{"formula": "polar orthorhombic (Pca21) ZrO2 with Sc on 6.25% of the cation sites and compensating vacancies on 1.56% of the O sites", "case": "clamped to the polar phase's (111) plane at -2% biaxial strain, in its own lowest orientation, one quasi-random Zr30Sc2O63 cell", "xc": "r²SCAN+rVV10", "mean Bader charge of Sc [e]": 2.11, "mean Bader charge of Zr [e]": 2.68, "mean Bader charge of O [e]": -1.34}